1. ordered Hf0.5Ti0.5S2 [C2/m, no. 12]: SCAN+rVV10 (remark: doubtful) conduction-band effective mass 0.58 m_0